Simulation summary

Q: What does PBEsol give for MnAlO3 in R-3 (remark: not the ground state)?
A: The density of states within about 0.2 eV of the Fermi level is 0.587 states/eV per atom, the spin polarisation near the Fermi level is 99.81 % and the largest spin moment on one atom is 3.425 μB.